First-principles data

amorphous In-Ga-Zn-O (In:Ga:Zn = 2:3:1), O atom (bonded to 2 In, 1 Ga and 1 Zn; 2.56 Å from the defect) at an O vacancy with one H 5.5 Å away (charge +1; as H on metal; the missing O was bonded to 1 In and 2 Ga; the metals nearest to the vacant site are Ga at 1.8 Å, Ga at 2.1 Å, In at 2.3 Å, Ga at 2.8 Å and Ga at 3.3 Å) by HSE06 on r²SCAN geometries (remark: such values missed their lab check; a learned potential made the glass) => ¹⁷O C_Q 1.71 MHz
4H-SiC [P63mc], Hg on Si's site, 4H polytype, charge 0, spin 1, on the hexagonal site of Si, about Cs symmetry, nucleus: C with 4 Si at 1.88 to 1.90 Å, 5.49 Å from the atom with the most spin, mean of 2 alike by HSE06 => isotropic HFCC for ¹³C 5.61 MHz, ¹³C anisotropic hyperfine parameter b (A∥ = a + 2b) 4.01 MHz, net spin within the atom's Voronoi cell 0.069 electrons, Ns↑ − Ns↓ in the atom's PAW sphere 0.003 electrons, atomic p spin population ρp (PAW sphere) 0.043 electrons
a bilayer of BiTeCl (Te-Bi-Cl from the bottom) in AbC BaC stacking, sites lettered from the bottom, anions in capitals by rev-vdW-DF2 (remark: not checked against measurements) => calculated energy band gap 1.0 eV
monoclinic HfO2, complex of a C-for-O substitution and a La-for-Hf substitution, -1 charge state, on the oxygen site with 4 hafnium neighbors between 2.14 and 2.25 Å by r²SCAN => net Bader charge of one oxygen atom located 3.1 Å from the centre of the defect -1.29 e, net Bader charge of one oxygen atom located 3.2 Å from the centre of the defect -1.28 e, ⟨q_Bader⟩ over 2 O atoms at 3.3 Å from the defect centre -1.33 e, net Bader charge of one oxygen atom located 3.5 Å from the centre of the defect -1.34 e, net Bader charge of one oxygen atom located 3.6 Å from the centre of the defect -1.28 e
gas-phase dissociative ionization e⁻ + Se(NMe2) → Se + NMe2⁺ (rearranged) + 2 e⁻ by PBE0-D3(BJ)//ωB97X-D3(BJ) (remark: not checked against measurements) => thermodynamic energy threshold E_thr at 0 K 8.41 eV
dimerized Si(100) (2×1) with a single Cl chemisorbed on every dimer atom, one impact of a neutral 75 eV Ar atom, incidence angle 0° from the normal, aiming point displaced 0.1 Å from the centre of the widest gap between the outermost atoms, closest approach of the incident line 1.90 Å to Si 1.2 Å down and 0.15 Å to Si 2.5 Å down from the top, substrate temperature 0 K, depths taken below the uppermost host atom, with negative values above it by r²SCAN molecular dynamics (remark: one trajectory, not a mean) => projectile dNN (t = 21.3 fs) 2.72 Å, projectile dNN (t = 24.7 fs) 2.32 Å, projectile dNN (t = 33.9 fs) 1.27 Å, projectile dNN (t = 44.3 fs) 2.39 Å, projectile dNN (t = 187.4 fs) 2.71 Å, projectile dNN (t = 355.4 fs) 3.06 Å
amorphous Ga-Zn oxide (Ga:Zn = 1:1), Zn atom (bonded to 4 O; 2.43 Å from the defect) at interstitial H (charge +1; as a hydroxyl; nearest metals Zn at 2.4 Å, Ga at 2.4 Å, Zn at 2.4 Å, Ga at 2.6 Å and Zn at 3.0 Å) by HSE06 on r²SCAN geometries (remark: such values missed their lab check; a learned potential made the glass) => C_Q(⁶⁷Zn) 32.2 MHz
HBr-covered Cu2O(111) (0.8 HBr/nm², initially bare), 1.24 nm² surface cell by r²SCAN+rVV10 (remark: a rebuilt layer, which a real surface needn't reach; from a provisional projection; its electronic state is in doubt) => initial-state average ICOHP of the back bonds to Cu left unbroken, for surface O that gains 1 added H neighbors -3.32 eV, final-state average ICOHP of the unbroken back bonds to Cu of surface O atoms having 1 added H neighbors -2.33 eV
amorphous In-Ga-Zn-O (In:Ga:Zn = 4:1:1), O atom (bonded to 2 In and 1 Zn; 2.95 Å from the defect) at an O vacancy with one H 4.0 Å away (charge -1; as H on metal; the missing O was bonded to 4 In; the metals nearest to the vacant site are In at 1.7 Å, In at 1.9 Å, In at 2.0 Å, Zn at 3.7 Å and Ga at 3.8 Å) by HSE06 on r²SCAN geometries (remark: such values missed their lab check; a learned potential made the glass; metals trap two of the electrons, and in HSE06 such forms are almost never as stable as charge +1) => ¹⁷O C_Q 4.05 MHz
Pt monomer on Nb(110) by transition-state theory on RPBE with r²SCAN+rVV10's prefactor (remark: the same calculation in r2SCAN+rVV10 missed its lab check on barriers) => rate constant k_hop(25 °C) per path, easiest direction 1500 s⁻¹, rate constant k_hop(100 °C) per path, easiest direction 91000 s⁻¹, rate constant k_hop(250 °C) per path, easiest direction 9.6e+06 s⁻¹, rate constant k_hop(400 °C) per path, easiest direction 1.3e+08 s⁻¹
dimerized Ge(100)-(2×1) with one terminal Ge-F bond per dimer atom, etch step (*Ge)GeF3 + HCl(g) → *GeH + GeClF3(g) (HCl breaking the last Ge-Ge back bond; once the site has reacted with 2 F2), 1.28 nm² surface cell by r²SCAN+rVV10 => ZPE correction to the reactant adsorption energy 0.05 eV
(0001) surface of β-Si3N4 bearing 6.0 NH2 and 6.0 NH per nm², recoil ejection of N from the surface, kick along the outward normal to the N atom, which has 3 N-Si bonds to the surface and lies 2.10 Å below the highest atom, 1.50 nm² cell at 0 K, one trajectory after a recoil of 13.11 eV, the departing fragment being the kicked atoms with any ligands that hung on them, less any that have broken away by r²SCAN molecular dynamics => vertical rise of the escaping fragment at 136.35 fs 3.51 Å, vertical rise of the escaping fragment at 167.79 fs 4.01 Å, vertical rise of the escaping fragment at 197.65 fs 4.51 Å
AlF3 + (CH3)3CNH2 → Al((CH3)3CNH)F2 + HF (protonolysis, gas phase) by collision-limit rate theory on ωB97M-V//ωB97X-D3(BJ) (remark: this method missed its lab check on rates; no saddle was found, and the real rate may be far lower; the pair may be trapped as a complex) => log10 per-collision reaction probability (upper bound, 100 °C, high-pressure limit) -11.5, log10 per-collision reaction probability (upper bound, 200 °C, high-pressure limit) -9.3, log10 per-collision reaction probability (upper bound, 300 °C, high-pressure limit) -7.8, log10 per-collision reaction probability (upper bound, 400 °C, high-pressure limit) -6.8
IrSi [Pnma], dissolved Cu, rich limits set by the pure elements or spontaneous vacancies, ignoring other compounds by PBEsol on r²SCAN geometries (remark: the same calculation in r2SCAN missed its lab check) => equilibrium activation energy for diffusion by the Si vacancy mechanism, relative to its most stable site (Ir-rich limit) 3.13 eV, activation energy for Si-vacancy-mediated diffusion at equilibrium under Si-rich conditions, referenced to the most stable site 7.50 eV
hexagonal La2O3 [P-3m1], Al on La's site next to interstitial O, charge +1, spin 1/2, about C1 symmetry, nucleus: La with 7 O at 2.34 to 2.72 Å, 4.79 Å from the atom with the most spin by DD-PBE0 on HSE06 geometries (remark: the isotropic part lacks core polarization) => ¹³⁹La isotropic hyperfine coupling constant 17.5 MHz, anisotropic HF constant b of ¹³⁹La (defined by A∥ = a + 2b) 3.79 MHz
Si–N bond cleavage in the silicon nitride cluster model Si(NH2)F2-NHSiH3 by F⁻ with NH4⁺ in aqueous solution, explicit solvation by 3 extra waters, 1 molar etchant in preassociated form, associative channel by r²SCAN-D4/SMD//B3LYP-D4 (remark: this method missed its lab check) => ΔG of the reactant complex vs. separated reactants (25 °C) 19.0 kJ/mol, free energy of intermediate 1 (adduct) at 25 °C with respect to the separated reactants -12.3 kJ/mol, Gibbs free energy change from the isolated reactants to the second transition state (hydrogen transfer) at 25 °C -4.9 kJ/mol, Gibbs free energy of the second intermediate (adduct) relative to the separated reactants at 25 °C -17.0 kJ/mol, Gibbs free energy of TS3 (Si–O bond formation with H transfer) relative to the separated reactants at 25 °C 11.5 kJ/mol, Gibbs free energy of the third intermediate (adduct) relative to the separated reactants at 25 °C -34.3 kJ/mol